formula & space group & case & method & surface formation energy [J/m^2] \\
\hline
PtAu₄Ag₄ & I4/mmm & (001) face, 6.2 Å film & r²SCAN & 1.14 \\